Calculations on TiTaN2 (No. 157) with LDA (remark: doubtful: it includes the strain energy of another functional's geometry) yield a formation energy of -1.93 eV atom⁻¹. Calculations on Ga2SrGe2 (No. 164) with PET-OMat-S (machine-learned potential) (remark: doubtful: the cell is unstable against strain in DFT) yield a C44 of 16.07 GPa, a ν_H of 0.301, an aggregate compressional wave velocity V_P of 3.700 km s⁻¹, a transverse wave speed c_T in a polycrystalline solid of 1.975 km s⁻¹ and a θ_D from the mean sound velocity of 227.1 K. Calculations on Co3Ni2Pt (No. 123) with HSE06 (remark: doubtful: it relaxed to a cell whose proportions differ from the given one's by over 8%) yield a volume per atom of 12.7 Å^3/atom. With optPBE-vdW, we obtain for Ti3N (No. 65) a formation energy of -1.02 eV atom⁻¹.